DFT results

Q: What does HSE06 give for the (001) surface of Au2Ag3Zn6 in C2/m (10.0 Å film)?
A: The work function is 4.45 eV.

Q: What does PBEsol give for Nb5Mo4Ru(101) surface in P4/mmm (12.5 Å thick film)?
A: The work function is 3.70 eV.

Q: What does r2SCAN give for La2Ni2Sn in P4/mbm?
A: The enthalpy of formation is -0.53 eV/atom.

Q: What does MACE-MPA-0 (machine-learned potential) give for a neutral vacancy on the tin sublattice (V_Sn) in MgSc2SnN4 in Pmm2 (pure-element reservoirs, 32-atom supercell)?
A: The E_f is 4.68 eV.